DFT results

bare Al(111), surface Al atom (bonded to 7 Al, and to O of the adsorbate; 0.2 Å above the adsorbate-free surface's top heavy atom; one of 2 alike) beside intact adsorbed CO2, coverage 0.91 per nm² / RPBE ΔSCF on r2SCAN+rVV10 geometries (remark: its lab check passed, but had no case like this; at best metastable, as a reacted form is lower) / binding energy of the Al 2p3/2 photoemission line (zero at the Fermi level, calibrated using one measured line) 73.07 eV / ΔEB(Al 2p3/2) relative to the substrate line 0.43 eV
Al2O3 (amorphous, bare surface), surface Al atom (bonded to 3 O, and to O of the adsorbate; 0.6 Å below the adsorbate-free surface's top heavy atom) beside reacted MeOH (split into CH3O (on Al) and H (on O)), adsorption density 0.90 nm⁻² / r2SCAN ΔSCF on r2SCAN+rVV10 geometries (remark: one small patch, and a learned potential made the glass; its calibration, in a metal, may not carry over; other products may be lower) / BE(Al 2p3/2) relative to E_vac of the surface prior to adsorption (single-line experimental calibration) 80.00 eV